Calculated properties

At the r2SCAN level, the (331) surface of Co2HfGe [Fm-3m] shows a surface energy of 2.27 J/m2.